Simulation summary

Task: estimate the GGA-PBEsol result for PtCuAl (Imma) (at 10 GPa).
Answer: average volume per atom 13 Å³/atom

Task: estimate the GGA-PBEsol result for Zn6STe5 (P3m1).
Answer: calculated band gap 0.5 eV